Calculated properties

Mg2AsCl in R3m, [0001] axis strained uniaxially by +2.25% | GGA-PBE | lattice constant a 4.372 Å | lattice constant c 20.17 Å | density 2.372 g/cm³ | mean distance to the nearest neighbour 2.551 Å | shortest distance from As to its first shell of neighbours 2.479 Å | longest distance from As to its first shell of neighbours 2.540 Å
ordered Sn0.375Ge0.625 in P3m1 | GGA-PBE | lattice constant a 4.299 Å | lattice constant c 14.22 Å | density 5.248 g/cm³ | mean distance to the nearest neighbour 2.613 Å